DFT results

We ran r²SCAN on TlInS2-III (P63/mmc) and found that its bulk modulus is 53 GPa.
When LiScSeS (R3m) is calculated with r²SCAN, the energy above hull is 7 meV/atom, the cohesive energy is 4.69 eV/atom and the density is 3.51 g/cm³.